Computed values

low-density non-crystalline InGaZnO4 (mass density 5.24 g/cm³), O atom (bonded to 2 Ga and 1 Zn; 3.93 Å from the defect) at interstitial H (charge -1; as H on metal; nearest metals In at 1.8 Å, In at 2.8 Å, Ga at 3.0 Å, Zn at 3.2 Å and In at 3.3 Å)
functional: r²SCAN
remark: not checked against measurements; a learned potential made the glass; usually not the lowest form at this charge; includes a lasting rearrangement of the glass; without the cell's charged background, about 0.2 eV higher per unit of positive charge; with the core hole its sign may differ
initial-state O 1s binding energy relative to the average for oxygen in the defect-free film: 0.46 eV
initial-state O 1s core-level binding energy shift relative to the same atom in the defect-free structure: 0.07 eV